DFT results

DFT-PBE run on zinc blende aluminum phosphide (space group F4̄3m, #216), +2.4% biaxial strain in the (110) plane, other dimensions held finished: E_strain = 14.21 meV atom⁻¹, mean biaxial stress (tension positive) = 4.380 GPa
PBE+D3 run on ordered Ga₀.₅Al₀.₅Bi (space group P4̄m2, #115), on the lattice of GaAlSb2 (remark: without LO-TO splitting) finished: highest phonon wavenumber at q = 0 (without LO–TO splitting) = 309 cm^-1
PET-OMAD-S (machine-learned potential) run on HfTiRuN₃ (space group P3m1, #156) finished: atomic volume = 10 Å3/atom
DFT (r2SCAN) run on wurtzite aluminum nitride (space group P6₃mc, #186), -4.5% uniaxial strain along [11-20] (remark: doubtful: it includes the strain energy of another functional's geometry) finished: E_strain = 17.25 meV atom⁻¹